Simulation summary

[HSE06 on r²SCAN geometries] aluminum arsenide (AlAs) (space group F-43m), S_As at the Al core of the 30° Shockley partial dislocation, Burgers vector 1/6⟨112⟩, line along ⟨110⟩, glide plane (111), core structure: glide set, with its core atoms paired along the line, one defect per 16.1 Å of line (remark: the same calculation in r2SCAN missed its lab check in Si; includes the potential of a charged line, which depends on the cell): dislocation binding energy of the defect with charge +1, positive if attractive = 0.54 eV
[HSE06 on r²SCAN geometries] boron arsenide (BAs) (space group F-43m), P_B at the As core of the 90° Shockley partial dislocation, Burgers vector 1/6⟨112⟩, line along ⟨110⟩, glide plane (111), core structure: glide set, with the double-period reconstruction, one defect per 13.5 Å of line (remark: the same calculation in r2SCAN missed its lab check in Si; the core shifts or is rebuilt, so it depends on the defects' spacing; includes the potential of a charged line, which depends on the cell; an electronic state is unsure): Eb to the dislocation (Eb > 0 attractive), EF − E_VBM = 0.13 eV = 0.06 eV, Eb to the dislocation (Eb > 0 attractive), EF − E_VBM = 0.89 eV = 2.85 eV
[r²SCAN on PBEsol geometries] Zr (space group P63/mmc), Fe on Zr's site at the prismatic ⟨a⟩ edge dislocation, Burgers vector 1/3⟨11-20⟩, line along [0001], glide plane (1-100), one defect per 10.2 Å of line (remark: this method missed its lab check in other metals): defect–dislocation interaction energy, with attraction counted as positive = 0.82 eV
[HSE06 on r²SCAN geometries] silicon carbide (SiC) (space group P63mc), Si-site Sn at an a-type TED, 4H polytype, b = 1/3⟨11-20⟩, line direction [0001], slip plane (1-100), lowest-energy core found, defect spacing 10.1 Å along the line (remark: the same calculation in r2SCAN missed its lab check in Si; may not be converged with the cell's size; a better reconstructed core would probably bind less): dislocation binding energy of the defect with charge 0, positive if attractive = 2.40 eV
[HSE06 on r²SCAN geometries] gallium arsenide (GaAs) (space group F-43m), substitutional Cu on the Ga site at the As core of the Lomer edge dislocation, Burgers vector 1/2⟨110⟩, line along ⟨110⟩, glide plane (001), core structure: 5/7 ring, one defect per 16.0 Å of line (remark: the same calculation in r2SCAN missed its lab check in Si; includes the potential of a charged line, which depends on the cell; the crystal between the cell's cores is strongly sheared): Eb to the dislocation (Eb > 0 attractive), EF − E_VBM = 0.28 eV = 1.16 eV, Eb to the dislocation (Eb > 0 attractive), EF − E_VBM = 0.69 eV = 1.37 eV
[HSE06 on r²SCAN geometries] aluminum antimonide (AlSb) (space group F-43m), Mg_Al at the Sb core of the 30° Shockley partial dislocation, Burgers vector 1/6⟨112⟩, line along ⟨110⟩, glide plane (111), core structure: glide set, with its core atoms paired along the line, one defect per 17.5 Å of line (remark: the same calculation in r2SCAN missed its lab check in Si; includes the potential of a charged line, which depends on the cell): dislocation binding energy of the defect with charge -1, positive if attractive = 0.47 eV
[HSE06 on r²SCAN geometries] zinc sulphide (ZnS) (space group F-43m), Cl substituting for S at an undissociated screw dislocation, Burgers vector 1/2⟨110⟩, line along ⟨110⟩, core structure: shuffle set, in the middle of a six-membered ring, one defect per 15.2 Å of line (remark: the same calculation in r2SCAN missed its lab check in Si; the core shifts or is rebuilt, so it depends on the defects' spacing): dislocation binding energy of the defect with charge +1, positive if attractive = 0.44 eV
[r2SCAN] silicon (Si) (space group Fd-3m), Zn_i at the core of the undissociated screw dislocation, Burgers vector 1/2⟨110⟩, line along ⟨110⟩, core structure: glide set, reconstructed with a double period, one defect per 15.4 Å of line (remark: this method missed its lab check; the clean core has a lower form, which was corrected for): Eb to the dislocation (Eb > 0 attractive), EF − E_VBM = 0.21 eV = 1.16 eV, Eb to the dislocation (Eb > 0 attractive), EF − E_VBM = 0.57 eV = 1.35 eV
[RPBE on PBEsol geometries] W (space group Im-3m), interstitial C at the ⟨100⟩ edge dislocation, Burgers vector ⟨100⟩, line along ⟨011⟩, glide plane (011), one defect per 8.9 Å of line (remark: the same calculation in r2SCAN missed its lab check): defect–dislocation interaction energy, with attraction counted as positive = 2.86 eV
[HSE06 on r²SCAN geometries] carbon (C) (space group Fd-3m), substitutional Al on the C site at the 30° Shockley partial dislocation, Burgers vector 1/6⟨112⟩, line along ⟨110⟩, glide plane (111), core structure: glide set, with its core atoms paired along the line, one defect per 10.1 Å of line (remark: the same calculation in r2SCAN missed its lab check in Si): Eb to the dislocation (Eb > 0 attractive), EF − E_VBM = 0.07 eV = 3.18 eV, Eb to the dislocation (Eb > 0 attractive), EF − E_VBM = 5.13 eV = 2.38 eV
[r2SCAN] gallium antimonide (GaSb) (space group F-43m), Te_Sb at the Ga core of the 30° Shockley partial dislocation, Burgers vector 1/6⟨112⟩, line along ⟨110⟩, glide plane (111), core structure: glide set, with its core atoms paired along the line, one defect per 17.3 Å of line (remark: this method missed its lab check in Si; includes the potential of a charged line, which depends on the cell): Eb to the dislocation (Eb > 0 attractive), EF − E_VBM = 0.09 eV = 0.30 eV, Eb to the dislocation (Eb > 0 attractive), EF − E_VBM = 0.36 eV = 0.30 eV
[HSE06 on r²SCAN geometries] indium phosphide (InP) (space group F-43m), Si_P at the P core of the 30° Shockley partial dislocation, Burgers vector 1/6⟨112⟩, line along ⟨110⟩, glide plane (111), core structure: glide set, with its core atoms paired along the line, one defect per 16.7 Å of line (remark: the same calculation in r2SCAN missed its lab check in Si; includes the potential of a charged line, which depends on the cell): dislocation binding energy of the defect with charge -1, positive if attractive = 0.73 eV
[PBEsol] Ta (space group Im-3m), interstitial H at the 1/2⟨111⟩ 71° mixed dislocation, Burgers vector 1/2⟨111⟩, line along ⟨111⟩, glide plane (110), one defect per 8.5 Å of line (remark: the same calculation in r2SCAN missed its lab check): defect–dislocation interaction energy, with attraction counted as positive = 0.18 eV
[HSE06 on r²SCAN geometries] gallium nitride (GaN) (space group P63mc), cobalt on the gallium site at the undissociated basal-plane screw dislocation, Burgers vector 1/3⟨11-20⟩, line along ⟨11-20⟩, core structure: shuffle set, in the middle of a six-membered ring, one defect per 12.7 Å of line (remark: the same calculation in r2SCAN missed its lab check in Si): Eb to the dislocation (Eb > 0 attractive), EF − E_VBM = 0.16 eV = 1.01 eV, Eb to the dislocation (Eb > 0 attractive), EF − E_VBM = 2.98 eV = 0.67 eV
[r2SCAN] germanium (Ge) (space group Fd-3m), substitutional Ag on the Ge site at the 90° Shockley partial dislocation, Burgers vector 1/6⟨112⟩, line along ⟨110⟩, glide plane (111), core structure: glide set, with the single-period reconstruction, one defect per 16.1 Å of line (remark: this method missed its lab check in Si): dislocation binding energy of the defect with charge -1, positive if attractive = 1.36 eV, dislocation binding energy of the defect with charge 0, positive if attractive = 1.35 eV
[RPBE on PBEsol geometries] niobium (Nb) (space group Im-3m), Pd_Nb at the 1/2⟨111⟩ edge dislocation, slip vector 1/2⟨111⟩ on (110), line sense along ⟨112⟩, one defect per 8.0 Å of dislocation length (remark: the same calculation in r2SCAN missed its lab check in other metals): defect–dislocation interaction energy, with attraction counted as positive = 0.16 eV
[HSE06 on r²SCAN geometries] zinc selenide (ZnSe) (space group F-43m), Fe substituting for Zn at an undissociated screw dislocation, 1/2⟨110⟩ Burgers vector, ⟨110⟩ line direction, most stable core configuration found, defect spacing 16.0 Å along the line (remark: the same calculation in r2SCAN missed its lab check in Si): Eb to the dislocation (Eb > 0 attractive), EF − E_VBM = 0.13 eV = 0.31 eV, Eb to the dislocation (Eb > 0 attractive), EF − E_VBM = 2.31 eV = 0.20 eV
[dielectric-dependent r²SCAN hybrid on r²SCAN geometries] zinc telluride (ZnTe) (space group F-43m), Na_Zn at the Zn core of the 30° Shockley partial dislocation, Burgers vector 1/6⟨112⟩, line along ⟨110⟩, glide plane (111), core structure: glide set, unreconstructed, one defect per 17.3 Å of line (remark: the same calculation in r2SCAN missed its lab check in Si; includes the potential of a charged line, which depends on the cell): dislocation binding energy of the defect with charge -1, positive if attractive = 0.93 eV
[PBEsol] silver (Ag) (space group Fm-3m), 1/2⟨110⟩ edge dislocation with an F interstitial, slip vector 1/2⟨110⟩ on (111), line sense along ⟨112⟩, one defect per 9.9 Å of dislocation length (remark: the same calculation in r2SCAN missed its lab check): defect–dislocation interaction energy, with attraction counted as positive = 0.77 eV
[r²SCAN on PBEsol geometries] gold (Au) (space group Fm-3m), interstitial He at the dislocation whose line lies at 60° to its 1/2⟨110⟩ Burgers vector, slip vector 1/2⟨110⟩ on (111), line sense along ⟨110⟩, one defect per 8.7 Å of dislocation length (remark: this method missed its lab check in other metals): defect–dislocation interaction energy, with attraction counted as positive = 1.08 eV
[dielectric-dependent r²SCAN hybrid on r²SCAN geometries] gallium phosphide (GaP) (space group F-43m), Ni_Ga at the Ga core of the 30° Shockley partial dislocation, Burgers vector 1/6⟨112⟩, line along ⟨110⟩, glide plane (111), core structure: glide set, with its core atoms paired along the line, one defect per 15.4 Å of line (remark: the same calculation in r2SCAN missed its lab check in Si): defect–dislocation interaction energy at EF = Eg/2 above the VBM, attraction counted as positive, charge 0 at the core and -1 in bulk = 0.32 eV